DFT results

| compound | system | functional | remark | result |
|---|---|---|---|---|
| a-GaZnO (Ga:Zn = 5:1) | O atom (neighbours Ga at 1.83 Å (which has 4 O), Ga at 1.87 Å (5 O), Zn at 2.07 Å (5 O)), undefected host, quenched structure no. 2, broadening width 1 eV, energies corrected to reproduce the experimental peak in ZnO | r2SCAN with half a core hole | such values missed their lab check; a learned potential made the glass | oxygen K-edge XAS onset (0.25 Mb cross-section threshold) 532.93 eV; center of mass of the O K-edge XAS spectrum between 528 and 548 eV 539.05 eV; O K-edge NEXAFS peak position (1st of 2) 535.1 eV; O K-edge NEXAFS peak energy (2nd peak out of 2) 537.5 eV |
| a-InGaZnO (In:Ga:Zn = 3:2:1) | O atom (neighbours Ga at 1.93 Å (which has 4 O), Ga at 2.00 Å (5 O), In at 2.17 Å (5 O), In at 2.46 Å (5 O)), undefected host, quenched structure no. 8, broadening width 1 eV, energies corrected to reproduce the experimental peak in ZnO | r2SCAN with a full core hole | such values missed their lab check; a learned potential made the glass | oxygen K-edge XAS onset (0.25 Mb cross-section threshold) 532.65 eV; center of mass of the O K-edge XAS spectrum between 528 and 548 eV 538.22 eV; O K-edge NEXAFS peak position (1st of 3) 534.5 eV; O K-edge NEXAFS peak energy (2nd peak out of 3) 537.7 eV; energy position of peak 3 of 3 in the O K-edge absorption spectrum 546.8 eV |
| a-InZnO (In:Zn = 1:2) | O atom (neighbours Zn at 2.04 Å (which has 4 O), Zn at 2.09 Å (4 O), In at 2.11 Å (5 O), In at 2.15 Å (6 O)), undefected host, quenched structure no. 3, broadening width 1 eV, energies corrected to reproduce the experimental peak in ZnO | r2SCAN with a full core hole | such values missed their lab check; a learned potential made the glass | oxygen K-edge XAS onset (0.25 Mb cross-section threshold) 531.68 eV; center of mass of the O K-edge XAS spectrum between 528 and 548 eV 538.46 eV; O K-edge NEXAFS peak position (1st of 3) 534.5 eV; O K-edge NEXAFS peak energy (2nd peak out of 3) 538.5 eV; energy position of peak 3 of 3 in the O K-edge absorption spectrum 541.1 eV |
| amorphous InGaZnO4 (cooled at 270 K/ps) | O atom (of a hydroxyl; neighbours Zn at 1.97 Å (which has 4 O), Zn at 2.06 Å (4 O), Ga at 2.10 Å (5 O); H at 0.984 Å; 0.98 Å from the defect) at interstitial H (charge +1; as a hydroxyl; nearest metals Zn at 2.3 Å, Zn at 2.5 Å, Ga at 2.7 Å, Ga at 3.0 Å and In at 3.0 Å), 1 eV broadening, energy scale calibrated to ZnO's measured peak | LAK with a full core hole on r2SCAN geometries | such values missed their lab check; a learned potential made the glass | oxygen K-edge XAS onset (0.25 Mb cross-section threshold) 533.87 eV; center of mass of the O K-edge XAS spectrum between 528 and 548 eV 539.52 eV; O K-edge NEXAFS peak position (1st of 2) 536.4 eV; O K-edge NEXAFS peak energy (2nd peak out of 2) 539.0 eV |